First-principles data

When Ru5PdGa6 (Immm) is calculated with PET-OMat-S (machine-learned potential), the lowest optical phonon at the zone centre (negative if imaginary) is 90.37 cm⁻¹.
When NNp2Sb (R-3m) is calculated with MACE-MPA-0 (machine-learned potential), the lowest optical phonon at the zone centre (negative if imaginary) is 76.80 cm⁻¹.